Ti(N(CH3)2)2Cl2 adsorbed on Al-terminated Al3Ti(110) precovered with 2.9 N(CH3)2 per nm² (1.4 nm² surface supercell) was studied in rev-vdW-DF2 (remark: the layer rearranges into a higher form than its reference, and a lower one may exist), where its work function change on adsorption equals -0.09 eV and its highest harmonic wavenumber of the adsorbate equals 3076 cm-1.